CoIn3Pd4 [P2/m, No. 10] (+1.6% biaxial strain parallel to (001), zero out-of-plane strain) was studied in HSE12, where its net moment equals 0.00 μB per atom. Within HISS, AgAsC2Mn4 [P-6m2, No. 187] is found to have a net moment of 1.99 μB per atom.